r2SCAN+rVV10 gives a neutral Te vacancy defect (Vac(Te)) (site 2 of 4) in Sn₂Ge₃SeTe₄ [Cm, No. 8] (30-site supercell) an average outward displacement of the defect's nearest neighbors of -0.108 Å and a maximum host-atom displacement of 1.058 Å.
r2SCAN gives a neutral vanadium vacancy defect (Va(V)) in VNbO₅ [P4/nmm, No. 129] (28-site supercell) an average outward displacement of the defect's nearest neighbors of -0.066 Å and a maximum host-atom displacement of 0.178 Å.
r2SCAN gives a neutral Tl vacancy defect (Vac(Tl)) (site 2 of 2) in TlMg₂ [P31m, No. 157] (54-site supercell) an average outward displacement of the defect's nearest neighbors of -0.014 Å and a maximum host-atom displacement of 0.329 Å.
PBEsol gives a neutral Sn vacancy (next to 6 Te) in Sn3Ge3STe5 [P1] (24-atom cell) an average outward displacement of the defect's nearest neighbors of -0.088 Å and a maximum host-atom displacement of 0.405 Å.
r2SCAN gives a neutral Mo-on-W antisite in WMoC [P-3m1] (24-atom cell) an average outward displacement of the defect's nearest neighbors of 0.013 Å and a maximum host-atom displacement of 0.021 Å.
r2SCAN predicts that neutral Al on the In site (Al(In)) (site 1 of 2) in AlGa₂InP₄ [Amm2, No. 38] (32-site supercell) has an average outward displacement of the defect's nearest neighbors of -0.136 Å and a maximum host-atom displacement of 0.141 Å.
r2SCAN gives a neutral vanadium vacancy defect (Va(V)) in MoV₂B₆ [P6/mmm, No. 191] (54-site supercell) an average outward displacement of the defect's nearest neighbors of -0.040 Å and a maximum host-atom displacement of 0.046 Å.
r2SCAN gives a neutral Cu vacancy defect (Vac(Cu)) (next to 12 Cu) in AlCu₇ [Fm-3m, No. 225] (32-site supercell) an average outward displacement of the defect's nearest neighbors of -0.027 Å and a maximum host-atom displacement of 0.027 Å.
PBEsol gives a neutral Al vacancy defect (Vac(Al)) (next to 6 Al, 3 Cr and 3 Ti) in Al₂CrTi₃C₂ [P3m1, No. 156] (32-site supercell) an average outward displacement of the defect's nearest neighbors of 0.008 Å and a maximum host-atom displacement of 0.040 Å.
r2SCAN gives a neutral Hf vacancy in HfTaV2Ge2 [P4mm] (24-atom cell) an average outward displacement of the defect's nearest neighbors of -0.120 Å and a maximum host-atom displacement of 0.130 Å.
r2SCAN predicts that a neutral Sb vacancy defect (Vac(Sb)) (9-fold site) in Cu₆CaSb₄ [P3, No. 143] (33-site supercell) has an average outward displacement of the defect's nearest neighbors of 0.135 Å and a maximum host-atom displacement of 0.252 Å.
r2SCAN predicts that neutral In on the Ni site (In(Ni)) in In₂AuNi₃ [P-6m2, No. 187] (36-site supercell) has an average outward displacement of the defect's nearest neighbors of 0.117 Å and a maximum host-atom displacement of 0.268 Å.